Computed values

Within r²SCAN+rVV10, a-Al0.35Ti0.07Te0.58Ox (remark: a learned potential made the glass) is found to have a harmonic heat capacity (100 K) of 0.195 J/(g K), a harmonic heat capacity (150 K) of 0.282 J/(g K), a harmonic heat capacity (200 K) of 0.351 J/(g K), a harmonic heat capacity (250 K) of 0.405 J/(g K), a harmonic heat capacity (300 K) of 0.445 J/(g K) and a harmonic heat capacity (400 K) of 0.500 J/(g K).